{"compound": "tetragonal CrV2Ti", "space_group": "P4/mmm", "method": "r²SCAN", "minimum V–Cr interatomic distance [Å]": 2.56, "minimum Ti–V interatomic distance [Å]": 2.73}
{"compound": "tetragonal ZrSc3Sb2", "space_group": "P-4m2", "method": "r²SCAN", "minimum Sc–Sb interatomic distance [Å]": 2.94, "minimum Sc–Zr interatomic distance [Å]": 2.99}
{"compound": "hexagonal SrRbBO3", "space_group": "P6_3/mmc", "method": "r²SCAN", "minimum B–O interatomic distance [Å]": 1.39, "minimum Sr–O interatomic distance [Å]": 2.53, "minimum Rb–O interatomic distance [Å]": 2.87}
{"compound": "monoclinic C6H14ClNO", "space_group": "P2_1", "method": "r²SCAN+rVV10", "minimum H–N interatomic distance [Å]": 1.04, "minimum C–H interatomic distance [Å]": 1.09, "minimum C–O interatomic distance [Å]": 1.42, "minimum H–Cl interatomic distance [Å]": 2.05}
{"compound": "tetragonal Ga16Ir3Y4", "space_group": "P4/mmm", "method": "r²SCAN", "minimum Ir–Ga interatomic distance [Å]": 2.50, "shortest Ga–Ga distance [Å]": 2.58, "minimum Y–Ga interatomic distance [Å]": 2.99}
{"compound": "rhombohedral boron phosphide (BP)", "space_group": "R-3m", "method": "r²SCAN", "shortest B–B distance [Å]": 1.77, "minimum B–P interatomic distance [Å]": 1.96}
{"compound": "orthorhombic ordered MnAs0.25P0.75", "space_group": "Pmm2", "method": "r²SCAN", "minimum Mn–P interatomic distance [Å]": 2.41, "minimum Mn–As interatomic distance [Å]": 2.52}
{"compound": "Cu3GeCl2F6", "space_group": "C2/m", "method": "r²SCAN", "minimum Ge–F interatomic distance [Å]": 1.81, "minimum Cu–Cl interatomic distance [Å]": 2.22, "minimum Cu–F interatomic distance [Å]": 2.25}